First-principles data

RuIr [R-3m, no. 166], (11-20) face, 8.1 Å slab | PBEsol | γ_surf 3.40 J/m2
PtNiGe [Pmmn], (010) surface, 11.0 Å film | PBE (remark: doubtful: it includes the strain energy of another functional's geometry) | γ_surf 1.40 J/m2
Pb2SSe [Pmn2_1, no. 31], (100) face, 8.6 Å slab | MACE-MPA-0 (machine-learned potential) | γ_surf 0.21 J/m2
Ni3Sn4 [C2/m], (001) surface, 10.0 Å film | PET-OMat-S (machine-learned potential) | γ_surf 0.84 J/m2